Computed values

SnGa₂Se₃ in R3m / r2SCAN+rVV10 / net magnetization: 0.00 μ_B/atom
SbAsTe3 in P21/m / r2SCAN+rVV10 / net magnetization: 0.00 μ_B/atom
VTi₂Ni₄Cu₇O₁₄ in C2/m / r2SCAN (remark: the magnetic order is undecided) / net magnetization: 0.29 μ_B/atom
Ni₃CoSi₈ in Pm3̄m / r2SCAN / net magnetization: 0.00 μ_B/atom
SiAsTe in Pnna / HSE06+D3 / net magnetization: 0.00 μ_B/atom
MoPt2-type Ni₂Cr / r2SCAN / net magnetization: 0.00 μ_B/atom
Al₂Zn₂SbAsTe₂ in P2₁ / r2SCAN / net magnetization: 0.00 μ_B/atom
NbNaO₂ in P6₃/mmc / r2SCANh / net magnetization: 0.00 μ_B/atom
MnNiMgF₆ in P4̄2₁m / r2SCAN+U / net magnetization: 0.00 μ_B/atom
AlGaO₃ in R3̄ / r2SCAN / net magnetization: 0.00 μ_B/atom
GaYAs₂ in Pmc2₁ / r2SCAN / net magnetization: 0.00 μ_B/atom
Ga₉ZnV₄ in Cmmm / r2SCAN / net magnetization: 0.00 μ_B/atom
ScPo in Fm3̄m / r2SCAN (remark: the magnetic order is undecided) / net magnetization: 0.00 μ_B/atom
Ir₅Se₈ in C2/m / r2SCAN+rVV10 / net magnetization: 0.00 μ_B/atom
In₃O₂ in P3̄m1 / PBEsol / net magnetization: 0.00 μ_B/atom
Fe₄K₃CsSi₄O₁₆ in P2₁ / r2SCAN+U+rVV10 / net magnetization: 0.00 μ_B/atom